compound & space group & method & net magnetization [μB/atom] & lab value \\
\hline
Fe$_{3}$O$_{4}$ (iron oxide) & P2$_{1}$/m, no. 11 & r2SCAN+U & 0.00 & Fe3O4 (inverse spinel, Fd-3m): saturation moment per atom 0.583 μB \\
HfIrAl intermetallic & Pnma, no. 62 & r²SCAN & 0.00 & - \\